Crystal, Space group, Case, Method, Remark, H − H(R3m) [meV atom⁻¹]
ZnS, "P63mc, hexagonal", "pressure 12 GPa, wurtzite (B4) input structure", PBE, -, 2.34
WS2, Pa-3, at 0.5 GPa, r²SCAN, doubtful: it includes the strain energy of another functional's geometry, 696.7
InTe, "P-6m2, hexagonal", external pressure of 1.5 GPa, PBE+D3(BJ), -, 0.83